Computed values

Compound, Theory, Volume [Å³ per atom]
half-Heusler FeTiSb, GGA-PBEsol, 16.9